Calculated properties

Task: estimate the DFT (PBEsol) result for HfTiN₂ (Pmmn).
Answer: computed bandgap 0.00 eV

Q: What does DFT-LDA give for a sheet of Sb2OSSe (C2/m) (1 layer)?
A: The E_vac − E_CBM is 3.61 eV.